DFT results

According to PBE, an iron substitutional on aluminum (Fe(Al)) (site 1 of 3) in rhombohedral ZnAl₆ in R-3m (substituted fraction x = 1/24) has a substitution energy of -0.15 eV. At the r²SCAN level, P substituting for Ge (site 6 of 7) in Ge7Sn in P3m1 (1 in 28) (remark: doubtful: it includes the strain energy of another functional's geometry) shows a substitution energy of 0.54 eV. At the PBEsol level, the (11-20) trigonal ordered AlP₀.₅As₀.₅ surface in P3m1 (3.9 Å slab) shows an electron affinity of 3.81 eV. According to PBE+D3(BJ), a neutral selenium-on-gold antisite (Se(Au)) (2-fold site) in β-AuSe in C2/m (Se-rich environment, 36 atoms per supercell) has a formation energy of 0.46 eV. At the PBE+D3(BJ) level, a sheet of ZrSSe in P-3m1 (3 layers) shows an ionization potential of 5.77 eV. According to r2SCAN+D3(BJ), trigonal ordered In₀.₇₅Ga₀.₂₅Te₀.₂₅Se₀.₇₅ in P3m1 has a lattice constant a of 4.030 Å and a lattice constant c of 16.95 Å. At the PBE level, the (100) surface of TiWO5 in Pmn21 (9.5 Å film) shows a calculated smallest direct gap of 1.598 eV. According to PBEsol, trigonal TaW₂Mo₂C₅ in P3m1 has a density of states within about 0.4 eV of the Fermi level of 0.295 states/eV per atom, a shear modulus (Hill average) of 240.1 GPa, a Young's modulus (Hill average) of 592.5 GPa, an elastic constant C11 of 639.1 GPa, an elastic constant C12 of 240.7 GPa and an elastic constant C13 of 175.8 GPa. At the MACE-MPA-0 (machine-learned potential) level, triclinic ordered Si₁.₅Ge₀.₅N₂O in P1 shows an energy of mixing from Ge2N2O and Si2N2O in the Cmc21 structure of 2.099 meV/atom. According to PET-MAD-S 1.6 (machine-learned potential), the (11-20) 9R-ZnS surface (5.7 Å slab) has a surface energy of 0.55 J/m2. Experiment gives SiO2 (amorphous) an ionisation energy of 9.4 eV. According to HSE06@PBE, the (110) tetragonal SiO₂ surface in I-4 (18.8 Å slab) has an ionization potential of 9.50 eV. In the lab, C (graphite, P63/mmc) shows a vacancy formation energy of 7 eV (experimental estimate). At the r²SCAN level, a neutral single vacancy (Va(C)) in diamond (C) (54-atom supercell, referenced to the pure elements) shows a formation energy of 6.44 eV.